DFT results

According to r2SCAN+D3(BJ), AlGaSbAs [Pmm2] (remark: doubtful: it includes the strain energy of another functional's geometry) has a mixing enthalpy with respect to P$\bar{4}$m2 Al$_{2}$SbAs and P$\bar{4}$m2 Ga$_{2}$SbAs of 2.595 meV atom⁻¹.